Relaxed structures from a DFT study of these cases:
- bis(cyclopentadienyl)dihydridomolybdenum adsorbed on amorphous HfO2 with 6.7 OH per nm²
- the reaction O-H* + MoCp2H2 → O-MoH2(C5H5)* + CpH (MoCp2H2 = bis(cyclopentadienyl)dihydridomolybdenum) on amorphous HfO2 with 6.7 OH per nm²
- the reaction O-H* + MoCp2H2 → O-MoH(C5H5)2* + H2 (MoCp2H2 = bis(cyclopentadienyl)dihydridomolybdenum) on amorphous HfO2 with 6.7 OH per nm²
- the reaction MoCp2H2 → MoH(C5H5)2* + H* (MoCp2H2 = bis(cyclopentadienyl)dihydridomolybdenum) on amorphous HfO2 with 6.7 OH per nm²

They can include metastable forms and reference structures, such as a clean host or a free molecule. Learned potentials proposed many of the starting structures, and made any amorphous part.

A slab (C10H26Hf28MoO63), relaxed in r2SCAN+rVV10 with the first 49 atoms held:
128
Lattice="11.0452 0 0 -0.3012 10.8186 0 0 0 32.5" pbc="T T F"
H 3.936 6.808 6
O 4.146 7.474 6.655
H 0.503 1.544 7.021
H 2.618 3.776 7.006
O 1.034 0.885 7.479
O 1.971 3.436 7.627
H 6.892 8.544 7.691
O 1.544 9.102 7.87
O 9.528 8.735 8.066
Hf 3.057 7.979 8.209
H 4.377 10.627 8.22
O 2.018 6.307 8.3
O 4.565 9.685 8.312
O 6.901 8.256 8.61
Hf -0.088 9.996 8.558
O 10.165 4.413 8.75
Hf 2.333 1.742 8.914
O 4.261 1.958 8.916
Hf 1.026 4.792 8.981
H 6.879 6.044 8.958
O 9.872 0.572 9.287
O 6.962 5.309 9.578
O 7.57 2.533 9.751
Hf 8.725 8.243 9.782
O 1.72 0.124 9.932
Hf 5.617 9.168 10.042
O 1.548 3.061 10.13
Hf 8.717 4.309 10.109
O 3.958 7.954 10.117
Hf 5.618 2.347 10.356
O 9.403 6.454 10.39
O 10.53 9.066 10.431
O 5.564 0.263 10.567
Hf 8.797 1.012 10.78
O 7.66 9.826 10.836
O 0.983 5.385 10.872
O 5.046 4.194 10.951
O 6.887 7.56 10.973
O 9.74 2.813 11.216
Hf 6.206 5.764 11.69
O 1.466 8.172 11.661
Hf 0.732 10.249 11.7
Hf -0.152 6.857 11.828
Hf 0.517 3.438 11.92
O 7.726 4.499 11.956
O 4.279 2.08 12.061
O 6.846 1.814 12.203
Hf 3.387 7.977 12.179
O 5.192 9.052 12.168
O 9.969 0.159 12.246
O 0.987 1.477 12.337
O 4.173 6.112 12.33
O 2.801 10.167 12.547
Hf 5.171 0.303 12.636
O 10.287 5.04 12.582
Hf 4.022 4.001 12.768
O 9.395 8.089 12.789
Hf 7.371 8.709 12.764
O 2.085 3.878 13.168
O 6.728 6.889 13.474
O 6.683 10.465 13.545
Hf 7.478 3.126 13.608
O 5.769 4.242 13.609
O 0.454 9.894 13.719
O 0.385 6.866 13.912
Hf 10.778 1.061 13.974
O 8.849 1.716 14.226
O -0.08 3.155 14.196
O 3.014 8.107 14.245
O 4.404 0.195 14.513
Hf 10.22 5.139 14.564
Hf 10.15 8.578 14.732
Hf 2.252 10.072 14.736
O 8.277 4.692 14.808
H 5.792 4.858 14.929
O 7.94 8.751 14.859
O 3.194 5.216 15.021
O 1.56 1.218 15.066
O 6.571 1.898 15.144
Hf 7.931 0.164 15.208
Hf 1.841 3.313 15.166
O 3.882 2.867 15.291
O 9.639 10.498 15.345
Hf 7.417 6.691 15.383
Hf 1.916 6.8 15.379
O 9.461 6.822 15.625
O 0.735 5.051 15.813
O 5.877 5.293 15.851
O 0.98 8.618 15.859
Hf 4.912 1.323 16.085
O 3.114 10.647 16.694
O 6.156 10.656 16.679
Hf 4.162 4.678 16.796
H 6.047 9.723 16.938
H 0.731 0.444 17.002
O 6.653 7.615 16.988
H 10.514 2.538 17.084
H 7.455 3.376 17.058
H 8.786 1.299 17.234
O 2.331 3.585 17.248
O 2.936 6.455 17.187
H 9.641 4.897 17.37
H 2.55 10.615 17.472
O 4.962 2.794 17.619
H 1.611 4.112 17.615
H 6.062 7.099 17.559
H 9.374 9.818 17.823
C 0.302 0.464 17.991
C 8.025 3.474 17.969
H 3.158 6.933 17.989
C 9.184 4.274 18.123
C 9.927 10.524 18.421
Mo 9.724 2.005 18.485
H 5.404 2.867 18.466
O 4.932 5.518 18.482
H 5.724 5.181 18.908
C 0.737 1.29 19.077
H 1.597 1.942 19.064
C 7.763 2.816 19.219
C 9.678 4.118 19.435
H 6.952 2.143 19.452
C 9.927 0.062 19.75
H 10.549 4.606 19.845
C 8.799 3.223 20.122
C 10.889 1.037 20.163
H 8.812 10.489 20.34
H 10.938 1.495 21.139
H 8.886 2.92 21.153

A slab (C10H26Hf28MoO63), relaxed in r2SCAN+rVV10 with the first 49 atoms held:
128
Lattice="11.0452 0 0 -0.3012 10.8186 0 0 0 32.5" pbc="T T F"
H 3.936 6.808 6
O 4.146 7.474 6.655
H 0.503 1.544 7.021
H 2.618 3.776 7.006
O 1.034 0.885 7.479
O 1.971 3.436 7.627
H 6.892 8.544 7.691
O 1.544 9.102 7.87
O 9.528 8.735 8.066
Hf 3.057 7.979 8.209
H 4.377 10.627 8.22
O 2.018 6.307 8.3
O 4.565 9.685 8.312
O 6.901 8.256 8.61
Hf -0.088 9.996 8.558
O 10.165 4.413 8.75
Hf 2.333 1.742 8.914
O 4.261 1.958 8.916
Hf 1.026 4.792 8.981
H 6.879 6.044 8.958
O 9.872 0.572 9.287
O 6.962 5.309 9.578
O 7.57 2.533 9.751
Hf 8.725 8.243 9.782
O 1.72 0.124 9.932
Hf 5.617 9.168 10.042
O 1.548 3.061 10.13
Hf 8.717 4.309 10.109
O 3.958 7.954 10.117
Hf 5.618 2.347 10.356
O 9.403 6.454 10.39
O 10.53 9.066 10.431
O 5.564 0.263 10.567
Hf 8.797 1.012 10.78
O 7.66 9.826 10.836
O 0.983 5.385 10.872
O 5.046 4.194 10.951
O 6.887 7.56 10.973
O 9.74 2.813 11.216
Hf 6.206 5.764 11.69
O 1.466 8.172 11.661
Hf 0.732 10.249 11.7
Hf -0.152 6.857 11.828
Hf 0.517 3.438 11.92
O 7.726 4.499 11.956
O 4.279 2.08 12.061
O 6.846 1.814 12.203
Hf 3.387 7.977 12.179
O 5.192 9.052 12.168
O 9.96 0.165 12.254
O 0.984 1.479 12.343
O 4.177 6.112 12.334
O 2.791 10.165 12.533
Hf 5.168 0.301 12.636
O 10.298 5.041 12.594
Hf 4.028 3.998 12.776
O 9.401 8.091 12.798
Hf 7.378 8.708 12.758
O 2.086 3.887 13.162
O 6.732 6.889 13.47
O 6.689 10.463 13.527
Hf 7.481 3.119 13.604
O 5.78 4.239 13.612
O 0.448 9.899 13.724
O 0.396 6.871 13.918
Hf 10.777 1.058 13.981
O -0.077 3.156 14.219
O 3.02 8.119 14.246
O 8.852 1.718 14.268
O 4.373 0.207 14.493
Hf 10.24 5.156 14.579
Hf 2.24 10.086 14.742
O 8.29 4.7 14.787
Hf 10.158 8.587 14.751
H 5.819 4.845 14.924
O 7.938 8.751 14.862
O 3.221 5.214 15.016
O 1.546 1.227 15.085
O 6.57 1.87 15.129
Hf 7.913 0.13 15.215
Hf 1.863 3.327 15.155
O 3.889 2.862 15.258
Hf 7.431 6.681 15.37
Hf 1.94 6.803 15.378
O 9.639 10.504 15.376
O 9.468 6.828 15.631
O 0.767 5.05 15.815
O 5.909 5.284 15.847
O 0.984 8.615 15.869
Hf 4.913 1.324 16.075
H 9.196 2.926 16.191
O 6.029 10.535 16.55
H 5.877 9.594 16.747
O 3.087 10.669 16.694
Hf 4.206 4.672 16.795
O 6.653 7.595 16.983
H 0.348 1.724 17.185
C 9.551 2.998 17.205
O 2.399 3.57 17.242
O 2.991 6.473 17.162
H 8.371 0.978 17.261
H 2.483 10.695 17.439
O 5.079 2.807 17.594
H 6.096 7.063 17.574
C 10.696 2.339 17.736
H 1.71 4.097 17.664
H 3.189 6.915 17.99
H 7.847 9.326 17.994
H 5.879 2.787 18.14
H 8.004 4.289 18.127
C 8.906 3.705 18.244
O 4.926 5.533 18.493
H 10.394 9.778 18.683
Mo 8.936 1.424 18.801
C 8.183 9.916 18.835
H 7.34 1.987 18.868
C 10.753 2.672 19.13
H 5.483 5.05 19.106
C 9.526 10.148 19.208
C 9.63 3.505 19.45
H 6.261 10.591 19.714
H 0.49 2.377 19.811
C 7.338 10.577 19.759
C 9.81 0.118 20.403
H 9.407 3.949 20.407
C 8.449 0.392 20.752
H 10.677 0.427 20.965
H 8.097 0.909 21.629

A slab (C10H26Hf28MoO63), relaxed in r2SCAN+rVV10 with the first 49 atoms held:
128
Lattice="11.0452 0 0 -0.3012 10.8186 0 0 0 32.5" pbc="T T F"
H 3.936 6.808 6
O 4.146 7.474 6.655
H 0.503 1.544 7.021
H 2.618 3.776 7.006
O 1.034 0.885 7.479
O 1.971 3.436 7.627
H 6.892 8.544 7.691
O 1.544 9.102 7.87
O 9.528 8.735 8.066
Hf 3.057 7.979 8.209
H 4.377 10.627 8.22
O 2.018 6.307 8.3
O 4.565 9.685 8.312
O 6.901 8.256 8.61
Hf -0.088 9.996 8.558
O 10.165 4.413 8.75
Hf 2.333 1.742 8.914
O 4.261 1.958 8.916
Hf 1.026 4.792 8.981
H 6.879 6.044 8.958
O 9.872 0.572 9.287
O 6.962 5.309 9.578
O 7.57 2.533 9.751
Hf 8.725 8.243 9.782
O 1.72 0.124 9.932
Hf 5.617 9.168 10.042
O 1.548 3.061 10.13
Hf 8.717 4.309 10.109
O 3.958 7.954 10.117
Hf 5.618 2.347 10.356
O 9.403 6.454 10.39
O 10.53 9.066 10.431
O 5.564 0.263 10.567
Hf 8.797 1.012 10.78
O 7.66 9.826 10.836
O 0.983 5.385 10.872
O 5.046 4.194 10.951
O 6.887 7.56 10.973
O 9.74 2.813 11.216
Hf 6.206 5.764 11.69
O 1.466 8.172 11.661
Hf 0.732 10.249 11.7
Hf -0.152 6.857 11.828
Hf 0.517 3.438 11.92
O 7.726 4.499 11.956
O 4.279 2.08 12.061
O 6.846 1.814 12.203
Hf 3.387 7.977 12.179
O 5.192 9.052 12.168
O 9.959 0.165 12.255
O 0.983 1.479 12.343
O 4.176 6.112 12.333
O 2.792 10.164 12.533
Hf 5.167 0.301 12.637
O 10.299 5.04 12.594
Hf 4.027 3.999 12.774
O 9.4 8.089 12.798
Hf 7.377 8.709 12.758
O 2.086 3.882 13.163
O 6.731 6.889 13.47
O 6.689 10.463 13.527
Hf 7.481 3.118 13.604
O 5.777 4.235 13.613
O 0.448 9.899 13.723
O 0.396 6.871 13.918
Hf 10.777 1.059 13.982
O -0.078 3.156 14.223
O 3.02 8.118 14.245
O 8.852 1.718 14.27
O 4.371 0.212 14.493
Hf 10.24 5.155 14.579
Hf 2.24 10.087 14.742
O 8.288 4.7 14.783
Hf 10.158 8.586 14.75
H 5.818 4.841 14.926
O 7.939 8.75 14.862
O 3.22 5.21 15.016
O 1.547 1.227 15.084
O 6.57 1.869 15.131
Hf 7.914 0.129 15.216
Hf 1.863 3.329 15.158
O 3.888 2.861 15.275
Hf 7.429 6.679 15.368
Hf 1.942 6.803 15.379
O 9.641 10.502 15.376
O 9.466 6.827 15.631
O 0.767 5.052 15.817
O 5.909 5.281 15.848
O 0.984 8.614 15.87
Hf 4.916 1.319 16.08
H 9.123 2.975 16.221
O 6.028 10.529 16.547
H 5.878 9.588 16.745
O 3.087 10.664 16.694
Hf 4.207 4.665 16.797
O 6.643 7.596 16.977
H 0.319 1.767 17.113
C 9.508 3.018 17.226
O 2.395 3.574 17.248
O 2.997 6.472 17.159
H 8.354 0.984 17.254
H 2.485 10.687 17.441
O 5.085 2.8 17.601
H 6.091 7.063 17.571
C 10.678 2.361 17.699
H 1.708 4.106 17.666
H 7.872 9.305 17.925
H 3.194 6.913 17.989
H 5.876 2.778 18.158
H 7.974 4.257 18.237
C 8.885 3.682 18.307
O 4.924 5.524 18.497
H 10.446 9.771 18.502
Mo 8.968 1.385 18.787
C 8.243 9.874 18.766
H 7.364 1.916 18.923
C 10.775 2.65 19.101
H 5.471 5.042 19.119
C 9.6 10.111 19.081
C 9.649 3.454 19.484
H 0.538 2.348 19.746
H 6.357 10.49 19.758
C 7.434 10.49 19.75
C 9.931 0.04 20.303
H 9.451 3.864 20.46
C 8.584 0.284 20.725
H 10.818 0.341 20.835
H 8.267 0.767 21.634

A slab (C10H26Hf28MoO63), relaxed in r2SCAN+rVV10 with the first 49 atoms held:
128
Lattice="11.0452 0 0 -0.3012 10.8186 0 0 0 32.5" pbc="T T F"
H 3.936 6.808 6
O 4.146 7.474 6.655
H 0.503 1.544 7.021
H 2.618 3.776 7.006
O 1.034 0.885 7.479
O 1.971 3.436 7.627
H 6.892 8.544 7.691
O 1.544 9.102 7.87
O 9.528 8.735 8.066
Hf 3.057 7.979 8.209
H 4.377 10.627 8.22
O 2.018 6.307 8.3
O 4.565 9.685 8.312
O 6.901 8.256 8.61
Hf -0.088 9.996 8.558
O 10.165 4.413 8.75
Hf 2.333 1.742 8.914
O 4.261 1.958 8.916
Hf 1.026 4.792 8.981
H 6.879 6.044 8.958
O 9.872 0.572 9.287
O 6.962 5.309 9.578
O 7.57 2.533 9.751
Hf 8.725 8.243 9.782
O 1.72 0.124 9.932
Hf 5.617 9.168 10.042
O 1.548 3.061 10.13
Hf 8.717 4.309 10.109
O 3.958 7.954 10.117
Hf 5.618 2.347 10.356
O 9.403 6.454 10.39
O 10.53 9.066 10.431
O 5.564 0.263 10.567
Hf 8.797 1.012 10.78
O 7.66 9.826 10.836
O 0.983 5.385 10.872
O 5.046 4.194 10.951
O 6.887 7.56 10.973
O 9.74 2.813 11.216
Hf 6.206 5.764 11.69
O 1.466 8.172 11.661
Hf 0.732 10.249 11.7
Hf -0.152 6.857 11.828
Hf 0.517 3.438 11.92
O 7.726 4.499 11.956
O 4.279 2.08 12.061
O 6.846 1.814 12.203
Hf 3.387 7.977 12.179
O 5.192 9.052 12.168
O 9.972 0.164 12.248
O 0.99 1.481 12.344
O 4.174 6.113 12.331
O 2.801 10.175 12.545
Hf 5.161 0.301 12.632
O 10.292 5.04 12.59
Hf 4.026 3.998 12.778
O 9.397 8.091 12.786
Hf 7.371 8.703 12.758
O 2.083 3.891 13.166
O 6.732 6.886 13.471
O 6.681 10.463 13.532
Hf 7.488 3.129 13.598
O 5.781 4.246 13.603
O 0.456 9.901 13.722
O 0.385 6.874 13.914
Hf 10.788 1.063 13.984
O 8.854 1.713 14.231
O -0.077 3.155 14.209
O 3.014 8.118 14.243
O 4.417 0.18 14.517
Hf 10.226 5.142 14.575
Hf 10.151 8.576 14.731
Hf 2.25 10.083 14.747
O 8.285 4.688 14.812
O 7.937 8.752 14.849
H 5.807 4.858 14.916
O 3.209 5.233 15.016
O 1.559 1.224 15.085
O 6.577 1.9 15.13
Hf 7.927 0.153 15.183
O 3.887 2.871 15.24
Hf 1.847 3.323 15.161
O 9.633 10.493 15.349
Hf 7.423 6.693 15.384
Hf 1.922 6.808 15.377
O 9.465 6.826 15.628
O 0.75 5.059 15.809
O 5.893 5.297 15.838
O 0.982 8.628 15.86
Hf 4.91 1.349 16.067
O 3.127 10.662 16.697
O 6.203 10.717 16.714
Hf 4.182 4.713 16.794
H 7.629 3.196 16.89
O 6.668 7.612 16.991
H 6.086 9.791 16.996
H 9.394 1.536 17.111
O 2.379 3.606 17.228
O 2.953 6.486 17.178
H -0.176 10.641 17.178
H 2.562 10.624 17.474
O 4.974 2.826 17.595
H 10.846 2.979 17.575
H 1.651 4.086 17.642
H 6.078 7.098 17.566
H 9.43 5.007 17.669
C 8.023 3.294 17.889
H 3.16 6.961 17.985
H 1.795 1.683 18.148
C 0.098 0.235 18.173
H 5.574 2.894 18.342
C 8.972 4.259 18.3
O 4.953 5.57 18.467
Mo 9.867 2.109 18.64
C 0.992 1.205 18.688
H 5.708 5.206 18.934
H 7.002 1.642 19.029
C 7.684 2.479 19.019
H 9.097 9.999 19.102
C 9.872 10.745 19.175
C 9.258 4.065 19.675
C 0.591 1.531 20.005
C 8.452 2.971 20.128
C 10.488 0.735 20.313
H 9.926 4.665 20.272
H 1.076 2.242 20.655
H 8.406 2.602 21.14
H 9.965 0.726 21.256

A slab (C10H26Hf28MoO63), relaxed in r2SCAN+rVV10 with the first 49 atoms held:
128
Lattice="11.0452 0 0 -0.3012 10.8186 0 0 0 32.5" pbc="T T F"
H 3.936 6.808 6
O 4.146 7.474 6.655
H 0.503 1.544 7.021
H 2.618 3.776 7.006
O 1.034 0.885 7.479
O 1.971 3.436 7.627
H 6.892 8.544 7.691
O 1.544 9.102 7.87
O 9.528 8.735 8.066
Hf 3.057 7.979 8.209
H 4.377 10.627 8.22
O 2.018 6.307 8.3
O 4.565 9.685 8.312
O 6.901 8.256 8.61
Hf -0.088 9.996 8.558
O 10.165 4.413 8.75
Hf 2.333 1.742 8.914
O 4.261 1.958 8.916
Hf 1.026 4.792 8.981
H 6.879 6.044 8.958
O 9.872 0.572 9.287
O 6.962 5.309 9.578
O 7.57 2.533 9.751
Hf 8.725 8.243 9.782
O 1.72 0.124 9.932
Hf 5.617 9.168 10.042
O 1.548 3.061 10.13
Hf 8.717 4.309 10.109
O 3.958 7.954 10.117
Hf 5.618 2.347 10.356
O 9.403 6.454 10.39
O 10.53 9.066 10.431
O 5.564 0.263 10.567
Hf 8.797 1.012 10.78
O 7.66 9.826 10.836
O 0.983 5.385 10.872
O 5.046 4.194 10.951
O 6.887 7.56 10.973
O 9.74 2.813 11.216
Hf 6.206 5.764 11.69
O 1.466 8.172 11.661
Hf 0.732 10.249 11.7
Hf -0.152 6.857 11.828
Hf 0.517 3.438 11.92
O 7.726 4.499 11.956
O 4.279 2.08 12.061
O 6.846 1.814 12.203
Hf 3.387 7.977 12.179
O 5.192 9.052 12.168
O 9.96 0.166 12.262
O 0.982 1.482 12.342
O 4.176 6.115 12.328
O 2.795 10.178 12.544
Hf 5.154 0.3 12.632
O 10.304 5.038 12.608
Hf 4.026 4.005 12.767
O 9.403 8.1 12.777
Hf 7.378 8.693 12.755
O 2.087 3.879 13.161
O 6.747 6.874 13.483
O 6.685 10.461 13.495
Hf 7.484 3.127 13.605
O 5.773 4.238 13.604
O 0.452 9.908 13.727
O 0.395 6.886 13.909
Hf 10.787 1.063 13.99
O -0.076 3.149 14.249
O 3.032 8.119 14.238
O 8.856 1.722 14.263
O 4.423 0.153 14.527
Hf 10.223 5.158 14.594
Hf 10.151 8.601 14.732
O 8.279 4.689 14.783
O 7.945 8.77 14.834
Hf 2.245 10.083 14.759
H 5.792 4.841 14.926
O 3.236 5.21 15.014
Hf 7.911 0.126 15.15
O 1.569 1.22 15.076
O 6.562 1.875 15.111
Hf 1.87 3.322 15.155
O 3.897 2.852 15.292
Hf 7.413 6.666 15.399
Hf 1.946 6.802 15.356
O 9.632 10.523 15.398
O 9.455 6.857 15.584
O 0.793 5.068 15.767
O 5.885 5.264 15.853
O 0.995 8.612 15.862
Hf 4.921 1.313 16.084
H 9.905 2.682 16.633
O 3.11 10.66 16.709
O 6.222 10.678 16.695
Hf 4.174 4.673 16.813
O 6.527 7.716 16.875
H 6.116 9.735 16.939
H 7.344 3.152 17.096
O 2.923 6.439 17.198
O 2.31 3.605 17.25
H 10.053 4.993 17.336
H 5.963 7.198 17.471
H 2.502 10.717 17.45
O 4.955 2.776 17.624
C 9.46 2.762 17.614
H 1.618 4.193 17.583
H 8.023 5.371 17.745
C 8.087 2.994 17.861
H -0.112 7.178 17.878
H 3.187 6.967 17.956
O 5.013 5.528 18.449
H 8.364 7.678 18.418
H 5.339 2.794 18.502
H 5.923 5.308 18.687
C 10.394 6.821 18.742
Mo 9.245 4.785 18.778
C 10.144 2.681 18.855
H 0.151 2.48 18.983
C 9.037 7.097 19.031
C 7.883 3.041 19.272
H 6.946 3.155 19.796
H 0.888 5.633 19.841
C -0.13 5.983 19.765
C 9.164 2.845 19.886
C 8.685 6.437 20.243
C 9.856 5.75 20.702
H 7.732 6.497 20.742
H 9.351 2.79 20.947
H 9.936 5.181 21.614

A slab (C10H26Hf28MoO63), relaxed in r2SCAN+rVV10 with the first 49 atoms held:
128
Lattice="11.0452 0 0 -0.3012 10.8186 0 0 0 32.5" pbc="T T F"
H 3.936 6.808 6
O 4.146 7.474 6.655
H 0.503 1.544 7.021
H 2.618 3.776 7.006
O 1.034 0.885 7.479
O 1.971 3.436 7.627
H 6.892 8.544 7.691
O 1.544 9.102 7.87
O 9.528 8.735 8.066
Hf 3.057 7.979 8.209
H 4.377 10.627 8.22
O 2.018 6.307 8.3
O 4.565 9.685 8.312
O 6.901 8.256 8.61
Hf -0.088 9.996 8.558
O 10.165 4.413 8.75
Hf 2.333 1.742 8.914
O 4.261 1.958 8.916
Hf 1.026 4.792 8.981
H 6.879 6.044 8.958
O 9.872 0.572 9.287
O 6.962 5.309 9.578
O 7.57 2.533 9.751
Hf 8.725 8.243 9.782
O 1.72 0.124 9.932
Hf 5.617 9.168 10.042
O 1.548 3.061 10.13
Hf 8.717 4.309 10.109
O 3.958 7.954 10.117
Hf 5.618 2.347 10.356
O 9.403 6.454 10.39
O 10.53 9.066 10.431
O 5.564 0.263 10.567
Hf 8.797 1.012 10.78
O 7.66 9.826 10.836
O 0.983 5.385 10.872
O 5.046 4.194 10.951
O 6.887 7.56 10.973
O 9.74 2.813 11.216
Hf 6.206 5.764 11.69
O 1.466 8.172 11.661
Hf 0.732 10.249 11.7
Hf -0.152 6.857 11.828
Hf 0.517 3.438 11.92
O 7.726 4.499 11.956
O 4.279 2.08 12.061
O 6.846 1.814 12.203
Hf 3.387 7.977 12.179
O 5.192 9.052 12.168
O 9.969 0.167 12.252
O 0.992 1.484 12.344
O 4.178 6.116 12.336
O 2.796 10.179 12.545
Hf 5.161 0.299 12.628
O 10.292 5.043 12.595
Hf 4.034 3.986 12.798
O 9.401 8.096 12.79
Hf 7.378 8.7 12.752
O 2.082 3.926 13.159
O 6.74 6.89 13.472
O 6.69 10.464 13.511
Hf 7.495 3.137 13.59
O 5.799 4.27 13.601
O 0.452 9.906 13.726
O 0.384 6.88 13.919
Hf 10.786 1.065 13.985
O 8.856 1.721 14.24
O -0.072 3.156 14.202
O 3.01 8.12 14.242
O 4.439 0.143 14.519
Hf 10.232 5.149 14.581
Hf 10.152 8.592 14.741
Hf 2.254 10.081 14.747
O 8.292 4.692 14.817
O 7.94 8.762 14.847
H 5.817 4.864 14.92
O 3.222 5.256 15.034
O 1.56 1.226 15.077
O 6.575 1.904 15.108
O 3.89 2.863 15.11
Hf 1.853 3.323 15.139
Hf 7.917 0.151 15.163
Hf 7.43 6.7 15.385
Hf 1.916 6.813 15.378
O 9.629 10.511 15.374
O 9.47 6.835 15.632
O 0.761 5.049 15.806
O 5.901 5.304 15.844
O 0.987 8.639 15.862
Hf 4.893 1.386 16.026
O 3.12 10.71 16.694
O 6.207 10.747 16.708
H 7.87 3.312 16.82
Hf 4.186 4.765 16.808
O 6.68 7.624 16.99
H 6.076 9.825 16.993
H 0.493 0.185 17.084
H 9.873 1.941 17.071
O 2.436 3.561 17.19
O 2.933 6.507 17.191
O 5.004 2.875 17.547
H 2.543 10.721 17.464
H 6.093 7.119 17.575
H 1.69 3.962 17.658
C 8.117 3.292 17.871
H 3.11 6.985 18.004
C 0.313 0.409 18.121
H 9.397 5.097 18.08
H 5.735 2.934 18.172
H 0.008 3.296 18.158
C 8.922 4.244 18.541
O 4.947 5.633 18.473
H 7.112 1.427 18.602
H 1.94 1.847 18.604
H 9.241 10.003 18.563
Mo 9.959 2.159 18.747
C 7.703 2.305 18.816
C 1.079 1.284 18.932
C 9.969 10.729 18.891
H 5.671 5.243 18.969
C 9.026 3.875 19.914
C 8.257 2.678 20.086
C 10.378 0.495 20.194
C 0.479 1.354 20.216
H 9.535 4.432 20.683
H 9.724 0.297 21.028
H 8.098 2.159 21.017
H 0.841 1.925 21.055

A slab (H14Hf28O63), relaxed in r2SCAN+rVV10 with the first 49 atoms held:
105
Lattice="11.0452 0 0 -0.3012 10.8186 0 0 0 32.5" pbc="T T F"
H 3.936 6.808 6
O 4.146 7.474 6.655
H 0.503 1.544 7.021
H 2.618 3.776 7.006
O 1.034 0.885 7.479
O 1.971 3.436 7.627
H 6.892 8.544 7.691
O 1.544 9.102 7.87
O 9.528 8.735 8.066
Hf 3.057 7.979 8.209
H 4.377 10.627 8.22
O 2.018 6.307 8.3
O 4.565 9.685 8.312
O 6.901 8.256 8.61
Hf -0.088 9.996 8.558
O 10.165 4.413 8.75
Hf 2.333 1.742 8.914
O 4.261 1.958 8.916
Hf 1.026 4.792 8.981
H 6.879 6.044 8.958
O 9.872 0.572 9.287
O 6.962 5.309 9.578
O 7.57 2.533 9.751
Hf 8.725 8.243 9.782
O 1.72 0.124 9.932
Hf 5.617 9.168 10.042
O 1.548 3.061 10.13
Hf 8.717 4.309 10.109
O 3.958 7.954 10.117
Hf 5.618 2.347 10.356
O 9.403 6.454 10.39
O 10.53 9.066 10.431
O 5.564 0.263 10.567
Hf 8.797 1.012 10.78
O 7.66 9.826 10.836
O 0.983 5.385 10.872
O 5.046 4.194 10.951
O 6.887 7.56 10.973
O 9.74 2.813 11.216
Hf 6.206 5.764 11.69
O 1.466 8.172 11.661
Hf 0.732 10.249 11.7
Hf -0.152 6.857 11.828
Hf 0.517 3.438 11.92
O 7.726 4.499 11.956
O 4.279 2.08 12.061
O 6.846 1.814 12.203
Hf 3.387 7.977 12.179
O 5.192 9.052 12.168
O 9.957 0.164 12.262
O 0.98 1.478 12.338
O 4.173 6.113 12.329
Hf 5.153 0.3 12.635
O 10.298 5.037 12.595
O 2.797 10.178 12.55
Hf 7.383 8.696 12.745
Hf 4.026 4.006 12.765
O 9.406 8.091 12.791
O 2.09 3.869 13.16
O 6.732 6.884 13.467
O 6.69 10.459 13.488
Hf 7.481 3.125 13.611
O 5.772 4.24 13.61
O 0.45 9.903 13.728
O 0.391 6.87 13.917
Hf 10.79 1.063 13.99
O -0.07 3.154 14.231
O 3.019 8.109 14.24
O 8.861 1.724 14.26
O 4.433 0.151 14.533
Hf 10.225 5.152 14.58
O 8.282 4.698 14.802
Hf 10.157 8.594 14.752
O 7.941 8.762 14.835
Hf 2.248 10.085 14.76
H 5.796 4.864 14.926
O 3.202 5.195 15.014
Hf 7.914 0.128 15.14
O 1.575 1.224 15.069
O 6.564 1.864 15.093
Hf 1.864 3.329 15.163
O 3.903 2.857 15.311
Hf 7.42 6.692 15.377
Hf 1.931 6.801 15.373
O 9.63 10.518 15.393
O 9.46 6.837 15.618
O 0.747 5.05 15.82
O 5.88 5.308 15.845
O 0.994 8.619 15.858
Hf 4.932 1.323 16.089
O 3.117 10.676 16.71
O 6.25 10.7 16.712
Hf 4.189 4.67 16.806
O 6.643 7.641 16.959
H 6.157 9.773 17.002
O 2.35 3.589 17.249
O 2.964 6.459 17.164
H 6.061 7.137 17.547
H 2.515 10.729 17.457
O 5.05 2.802 17.615
H 1.68 4.163 17.636
H 3.164 6.916 17.983
H 5.477 2.808 18.472
O 4.899 5.529 18.498
H 5.604 5.19 19.051
